Calculated properties

AuInHfF6 (P21/c)
functional: r²SCAN
average volume per atom: 14.9 Å3/atom

Sc4B3Bi (P-6m2)
functional: r²SCAN
average volume per atom: 16.6 Å3/atom